Simulation summary

Q: What does PBEsol give for rock-salt ZrC?
A: The rise of pressure for each kelvin at fixed volume and 300 K by PBEsol is 3.87 MPa/K.

Q: What does r2SCAN give for Sc3SnC [Pm-3m]?
A: The energy of formation is -0.89 eV/atom.

Task: estimate the r2SCAN+rVV10 result for NaInO2 [R-3m].
Answer: mean electron mass 0.31 m_e

Q: What does r2SCAN give for Y4Rh9Ge5 [R-3m]?
A: The energy of formation is -0.91 eV/atom.